First-principles data

CsRbGeBr4 (I4mm), -2% biaxial strain in the (110) plane by DFT-r2SCAN => lowest optical phonon at the zone centre (negative if imaginary) -55.94 cm⁻¹
K2Sr2AsP (P-4m2), on the lattice of K2Ba2AsP by DFT-r2SCAN => static dielectric constant 10.4
monoclinic intermetallic FePtNi<sub>10</sub> (C2/m) by DFT-PBEsol => net magnetic moment 0.79 μB per atom
tetragonal intermetallic ZrCu<sub>5</sub>Ga (P4/mmm) by DFT-PBEsol => volume 14.3 Å³ per atom
monoclinic Na<sub>2</sub>HgGeSSe<sub>3</sub> (Cm) by DFT (LDA) (remark: doubtful: it includes the strain energy of another functional's geometry) => formation energy -0.63 eV per atom
tetragonal La<sub>2</sub>Rh<sub>4</sub>NiPdB<sub>2</sub> (I4/mmm), ε_[001] = -1.5%, uniaxial by DFT-r2SCAN => volume 15.2 Å³ per atom
orthorhombic Ga<sub>3</sub>AlP<sub>2</sub>Sb<sub>2</sub> (Cmm2), ε_[001] = +4.5%, uniaxial by B3LYP (remark: without LO-TO splitting) => highest zone-center phonon frequency 360 cm⁻¹
monoclinic Ca<sub>3</sub>Sn<sub>2</sub>PbTe<sub>6</sub> (calcium tin lead telluride) (C2/m) by SevenNet-0 (machine-learned potential) => volume 34.1 Å³ per atom